With r²SCAN+rVV10, we obtain for PH3 on bare TiN(111) (Ti termination) (molecular adsorption, coverage 1.08 nm⁻²) (remark: the slab's magnetism is unchecked; the slab's magnetism is probably much exaggerated; at best metastable, as a reacted form is lower in r2SCAN+rVV10) a distortion energy of the surface on adsorption of 0.04 eV, a distortion energy of the adsorbate, E_dist,ads of 0.79 eV, an adsorbate-surface interaction energy E_int at the adsorbed geometry of -2.28 eV, a non-local van der Waals contribution to the adsorption energy of -0.24 eV, a ΔZPE_ads of 0.02 eV and a largest harmonic wavenumber of the adsorbed species of 1626 cm^-1.
Calculations on CHF3 adsorbed on fluorinated monoclinic HfO2(001) with 7.6 bridging F per nm² (molecular adsorption, coverage 0.95 nm⁻²) with r²SCAN+rVV10 (remark: one of several forms of this termination; the surface is metastable, as it has a lower form) yield a distortion energy of the surface on adsorption of 0.09 eV, a distortion energy of the adsorbate, E_dist,ads of 0.08 eV, an adsorbate-surface interaction energy E_int at the adsorbed geometry of -0.81 eV, a non-local van der Waals contribution to the adsorption energy of -0.21 eV, a ΔZPE_ads of 0.03 eV and a largest harmonic wavenumber of the adsorbed species of 3179 cm^-1.
With r²SCAN+rVV10, we obtain for SiH2I2 adsorbed on a β-Si3N4(0001) surface terminated with 6.0 OH nm⁻² and 6.0 NH nm⁻² (molecular adsorption, coverage 0.67 nm⁻²) (remark: the surface is metastable, as it has a lower form) a distortion energy of the surface on adsorption of 0.01 eV, a distortion energy of the adsorbate, E_dist,ads of 0.00 eV, an adsorbate-surface interaction energy E_int at the adsorbed geometry of -0.52 eV, a non-local van der Waals contribution to the adsorption energy of -0.35 eV, a ΔZPE_ads of 0.02 eV and a largest harmonic wavenumber of the adsorbed species of 2256 cm^-1.
With r²SCAN+rVV10, we obtain for AlMeCl2 adsorbed on bare monoclinic ZrO2(-111) (molecular adsorption, coverage 0.75 nm⁻²) a distortion energy of the surface on adsorption of 0.79 eV, a distortion energy of the adsorbate, E_dist,ads of 0.90 eV, an adsorbate-surface interaction energy E_int at the adsorbed geometry of -5.02 eV and a non-local van der Waals contribution to the adsorption energy of -0.40 eV.
Calculations on SiH3(NMe2) adsorbed on Si(100)-(2×1), with one OH and one H on each dimer, and every OH on the same side of the row (molecular adsorption, coverage 0.85 nm⁻²) with r²SCAN+rVV10 yield a distortion energy of the surface on adsorption of 0.14 eV, a distortion energy of the adsorbate, E_dist,ads of 0.12 eV, an adsorbate-surface interaction energy E_int at the adsorbed geometry of -0.88 eV and a non-local van der Waals contribution to the adsorption energy of -0.28 eV.
With r²SCAN+rVV10, we obtain for N2O on a suspended single layer of MoS2 (molecular adsorption, coverage 0.72 nm⁻²) a distortion energy of the surface on adsorption of 0.00 eV, a distortion energy of the adsorbate, E_dist,ads of 0.00 eV, an adsorbate-surface interaction energy E_int at the adsorbed geometry of -0.18 eV, a non-local van der Waals contribution to the adsorption energy of -0.12 eV, a ΔZPE_ads of 0.01 eV and a largest harmonic wavenumber of the adsorbed species of 2334 cm^-1.
Calculations on atomic F adsorbed on α-cristobalite SiO2(101) with 2.4 OSiMe3 and 2.4 OH per nm² (coverage of 0.61 nm⁻²) with r²SCAN+rVV10 (remark: distant slab atoms move, so it may depend on the cell's size; one of several forms of this termination; at best metastable, as a reacted form is lower in r2SCAN+rVV10) yield a distortion energy of the surface on adsorption of 3.49 eV, an adsorbate-surface interaction energy E_int at the adsorbed geometry of -4.82 eV, a non-local van der Waals contribution to the adsorption energy of -0.10 eV, a ΔZPE_ads of 0.07 eV and a largest harmonic wavenumber of the adsorbed species of 676 cm^-1.
With r²SCAN+rVV10, we obtain for AlMe3 adsorbed on hydroxylated MgO(111), with 13.1 bridging OH per nm² (coverage 1.09 per nm², intact) a distortion energy of the surface on adsorption of 0.70 eV, a distortion energy of the adsorbate, E_dist,ads of 0.73 eV, an adsorbate-surface interaction energy E_int at the adsorbed geometry of -3.13 eV and a non-local van der Waals contribution to the adsorption energy of -0.35 eV.
With r²SCAN+rVV10, we obtain for SiMe3(OMe) adsorbed on bare anatase TiO2(101) (molecular adsorption, coverage 0.86 nm⁻²) a distortion energy of the surface on adsorption of 0.23 eV, a distortion energy of the adsorbate, E_dist,ads of 0.23 eV, an adsorbate-surface interaction energy E_int at the adsorbed geometry of -1.59 eV and a non-local van der Waals contribution to the adsorption energy of -0.45 eV.
With r²SCAN+rVV10, we obtain for HfCl4 adsorption on fluorinated rutile-phase SnO2(110) (4.7 F_t and 4.7 F_br per nm²) (molecular adsorption, coverage 0.78 nm⁻²) (remark: partly dissociated, with a bond stretched by over 18%; a bond of the surface opens) a distortion energy of the surface on adsorption of 2.88 eV, a distortion energy of the adsorbate, E_dist,ads of 2.17 eV, an adsorbate-surface interaction energy E_int at the adsorbed geometry of -6.48 eV, a non-local van der Waals contribution to the adsorption energy of -0.49 eV, a ΔZPE_ads of 0.03 eV and a largest harmonic wavenumber of the adsorbed species of 380 cm^-1.
Calculations on V(NEtMe)4 adsorbed on hydroxylated α-Al2O3(0001), with 15.3 bridging OH per nm² (molecular adsorption, coverage 0.73 nm⁻²) with r²SCAN+rVV10 yield a distortion energy of the surface on adsorption of 0.01 eV, a distortion energy of the adsorbate, E_dist,ads of 0.07 eV, an adsorbate-surface interaction energy E_int at the adsorbed geometry of -1.04 eV and a non-local van der Waals contribution to the adsorption energy of -0.70 eV.
With r²SCAN+rVV10, we obtain for AlMe3 adsorbed on Ru(0001), with a full layer of H in fcc hollows (molecular adsorption, coverage 0.99 nm⁻²) a distortion energy of the surface on adsorption of 0.01 eV, a distortion energy of the adsorbate, E_dist,ads of 0.07 eV, an adsorbate-surface interaction energy E_int at the adsorbed geometry of -0.69 eV and a non-local van der Waals contribution to the adsorption energy of -0.42 eV.
With r²SCAN+rVV10, we obtain for H2O adsorbed on AlN(10-10) with one OH on each top Al and one H on each top N (molecular adsorption, coverage 1.08 nm⁻²) (remark: the surface is metastable, as it has a lower form) a distortion energy of the surface on adsorption of 0.16 eV, a distortion energy of the adsorbate, E_dist,ads of 0.03 eV, an adsorbate-surface interaction energy E_int at the adsorbed geometry of -0.79 eV, a non-local van der Waals contribution to the adsorption energy of -0.10 eV, a ΔZPE_ads of 0.09 eV and a largest harmonic wavenumber of the adsorbed species of 3863 cm^-1.
With r²SCAN+rVV10, we obtain for PH3 on an a-InGaZnO4 surface with an OH density of 6.9 nm⁻² (molecular adsorption, coverage 0.86 nm⁻²) (remark: one small patch, and a learned potential made the glass; the surface is metastable, as it has a lower form) a distortion energy of the surface on adsorption of 0.17 eV, a distortion energy of the adsorbate, E_dist,ads of 0.03 eV, an adsorbate-surface interaction energy E_int at the adsorbed geometry of -0.70 eV, a non-local van der Waals contribution to the adsorption energy of -0.21 eV, a ΔZPE_ads of 0.07 eV and a largest harmonic wavenumber of the adsorbed species of 2481 cm^-1.
With r²SCAN+rVV10, we obtain for MoO2Cl2 adsorbed on bare bixbyite In2O3(111) (coverage 0.56 per nm², intact) (remark: at best metastable, as a reacted form is lower in r2SCAN+rVV10) a distortion energy of the surface on adsorption of 0.60 eV, a distortion energy of the adsorbate, E_dist,ads of 1.61 eV, an adsorbate-surface interaction energy E_int at the adsorbed geometry of -4.20 eV, a non-local van der Waals contribution to the adsorption energy of -0.43 eV, a ΔZPE_ads of 0.03 eV and a largest harmonic wavenumber of the adsorbed species of 1023 cm^-1.
Calculations on TaF5 adsorbate on the clean (111) surface of copper (molecular adsorption, coverage 1.14 nm⁻²) with r²SCAN+rVV10 yield a distortion energy of the surface on adsorption of 0.02 eV, a distortion energy of the adsorbate, E_dist,ads of 0.60 eV, an adsorbate-surface interaction energy E_int at the adsorbed geometry of -1.27 eV, a non-local van der Waals contribution to the adsorption energy of -0.40 eV, a ΔZPE_ads of -0.01 eV and a largest harmonic wavenumber of the adsorbed species of 692 cm^-1.
Calculations on HBr adsorbed on bare C54-TiSi2(001) (coverage 0.64 per nm², intact) with r²SCAN+rVV10 (remark: the thin slab distorts; the surface is metastable, as it has a lower form; at best metastable, as a reacted form is lower in r2SCAN+rVV10) yield a distortion energy of the surface on adsorption of 0.02 eV, a distortion energy of the adsorbate, E_dist,ads of 0.00 eV, an adsorbate-surface interaction energy E_int at the adsorbed geometry of -0.61 eV, a non-local van der Waals contribution to the adsorption energy of -0.17 eV, a ΔZPE_ads of 0.03 eV and a largest harmonic wavenumber of the adsorbed species of 2420 cm^-1.
With r²SCAN+rVV10, we obtain for ZrCp(NMe2)3 adsorbed on bare Ni(111) (molecular adsorption, coverage 1.20 nm⁻²) a distortion energy of the surface on adsorption of 0.89 eV, a distortion energy of the adsorbate, E_dist,ads of 1.11 eV, an adsorbate-surface interaction energy E_int at the adsorbed geometry of -4.41 eV and a non-local van der Waals contribution to the adsorption energy of -1.43 eV.
Calculations on trimethylsilyl chloride adsorbed on the bare (110) surface of RuO2 (molecular adsorption, coverage 0.85 nm⁻²) with r²SCAN+rVV10 (remark: the slab's magnetism is unchecked; the slab's magnetism is probably much exaggerated; at best metastable, as a reacted form is lower in r2SCAN+rVV10) yield a distortion energy of the surface on adsorption of 0.09 eV, a distortion energy of the adsorbate, E_dist,ads of 0.11 eV, an adsorbate-surface interaction energy E_int at the adsorbed geometry of -1.64 eV and a non-local van der Waals contribution to the adsorption energy of -0.52 eV.
With r²SCAN+rVV10, we obtain for TiCl4 on Ge(100)-(2×1) with each dimer atom capped by a single Cl (molecular adsorption, coverage 0.78 nm⁻²) a distortion energy of the surface on adsorption of 0.00 eV, a distortion energy of the adsorbate, E_dist,ads of 0.00 eV, an adsorbate-surface interaction energy E_int at the adsorbed geometry of -0.30 eV, a non-local van der Waals contribution to the adsorption energy of -0.22 eV, a ΔZPE_ads of 0.01 eV and a largest harmonic wavenumber of the adsorbed species of 502 cm^-1.
With r²SCAN+rVV10, we obtain for H2S adsorbed on bare β-Ga2O3(010) (coverage 0.73 per nm², intact) (remark: the surface is metastable, as it has a lower form; at best metastable, as a reacted form is lower in r2SCAN+rVV10) a distortion energy of the surface on adsorption of 0.39 eV, a distortion energy of the adsorbate, E_dist,ads of 0.04 eV, an adsorbate-surface interaction energy E_int at the adsorbed geometry of -1.50 eV, a non-local van der Waals contribution to the adsorption energy of -0.19 eV, a ΔZPE_ads of 0.08 eV and a largest harmonic wavenumber of the adsorbed species of 2279 cm^-1.
With r²SCAN+rVV10, we obtain for ClF3 on H-terminated Si0.5Ge0.5(100)-(2×1), with one H per dimer atom (molecular adsorption, coverage 0.82 nm⁻²) (remark: one random arrangement of the alloy; at best metastable, as a reacted form is lower in r2SCAN+rVV10) a distortion energy of the surface on adsorption of 0.18 eV, a distortion energy of the adsorbate, E_dist,ads of 0.39 eV, an adsorbate-surface interaction energy E_int at the adsorbed geometry of -1.12 eV, a non-local van der Waals contribution to the adsorption energy of -0.19 eV, a ΔZPE_ads of -0.01 eV and a largest harmonic wavenumber of the adsorbed species of 615 cm^-1.
With r²SCAN+rVV10, we obtain for Ta(NMe2)5 adsorbed on bare NiAl(110) (coverage 1.08 per nm², intact) a distortion energy of the surface on adsorption of 0.01 eV, a distortion energy of the adsorbate, E_dist,ads of 0.07 eV, an adsorbate-surface interaction energy E_int at the adsorbed geometry of -0.94 eV and a non-local van der Waals contribution to the adsorption energy of -0.78 eV.
With r²SCAN+rVV10, we obtain for MeSH adsorbed on bare CoSi2(111), ending in a Si-Co-Si trilayer (coverage 0.91 per nm², intact) a distortion energy of the surface on adsorption of 0.37 eV, a distortion energy of the adsorbate, E_dist,ads of 0.02 eV, an adsorbate-surface interaction energy E_int at the adsorbed geometry of -1.53 eV, a non-local van der Waals contribution to the adsorption energy of -0.28 eV, a ΔZPE_ads of 0.06 eV and a largest harmonic wavenumber of the adsorbed species of 3146 cm^-1.
With r²SCAN+rVV10, we obtain for AlCl3/(2×1)-O/Mo(110) with half a monolayer of threefold-site O (molecular adsorption, coverage 0.89 nm⁻²) (remark: at best metastable, as a reacted form is lower in r2SCAN+rVV10) a distortion energy of the surface on adsorption of 0.53 eV, a distortion energy of the adsorbate, E_dist,ads of 1.01 eV, an adsorbate-surface interaction energy E_int at the adsorbed geometry of -3.76 eV, a non-local van der Waals contribution to the adsorption energy of -0.51 eV, a ΔZPE_ads of 0.03 eV and a largest harmonic wavenumber of the adsorbed species of 729 cm^-1.
With r²SCAN+rVV10, we obtain for SiH4 on 1 ML H-capped 4H-SiC(000-1) (one H atop each top C) (molecular adsorption, coverage 1.02 nm⁻²) a distortion energy of the surface on adsorption of 0.00 eV, a distortion energy of the adsorbate, E_dist,ads of 0.00 eV, an adsorbate-surface interaction energy E_int at the adsorbed geometry of -0.16 eV, a non-local van der Waals contribution to the adsorption energy of -0.12 eV, a ΔZPE_ads of 0.02 eV and a largest harmonic wavenumber of the adsorbed species of 2237 cm^-1.